Simulation summary

crystal, symmetry, system, theory, remark, result
niobium arsenide, #109, "free-standing 1.81 nm thick (112) film, thickness: 16 atomic layers, surfaces: nonequivalent, top termination: Nb", PBEsol on rescaled r2SCAN geometries, functionals differ widely on its moments, highest atom-resolved magnetic moment 0.12 μB; minimum local magnetic moment (negative if antiparallel to the largest) -0.01 μB; net total of the atom-resolved magnetic moments (32-atom cell) 0.22 μB
tantalum nitride, #187, "cleavage through a sheet of Re on Ta sites in the (10-10) plane, WC-type structure, 2.95 Re per nm² or 1 per 4 primitive surface cells, neutral cell, cleaved between planes 1.70 Å apart, N-terminated on one side and Ta-terminated on the other", r2SCAN, r2SCAN probably overstates the clean faces' magnetism, largest local moment μ_max for a cleavage gap opened by 0.45 Å without relaxation 0.66 μB; largest local moment μ_max for a cleavage gap opened by 0.56 Å without relaxation 0.66 μB; largest local moment μ_max for a cleavage gap opened by 0.65 Å without relaxation 0.64 μB; largest local moment μ_max for a cleavage gap opened by 1.4 Å without relaxation 0.53 μB; largest local moment μ_max for a cleavage gap opened by 2.2 Å without relaxation 0.52 μB; maximum local magnetic moment at large rigid separation 0.47 μB